Crystal & System & Theory & Remark & Energy of the conduction valley at 0.33 of the way from Γ to Z relative to the band edge (undoped host) [eV] & Change on doping in the energy of the conduction valley at 0.33 of the way from Γ to Z relative to the band edge [eV] \\
\hline
Si₃Ge (P-4m2) doped with boron to 1.9×10²⁰ cm⁻³ (1.56% of the germanium sites) & ordered alloy, periodically repeated neutral dopants, lattice constants fixed at the undoped r2SCAN values, no SOC & r²SCAN & not checked against measurements & 0.189 & -0.006 \\